{"compound": "MoMn2B4", "space_group": "Immm", "method": "DFT (r2SCAN)", "volume [Å³ per atom]": 8.6}
{"compound": "GeMo2Nb4Si3", "space_group": "Cm", "method": "DFT-PBEsol", "volume [Å³ per atom]": 15.3}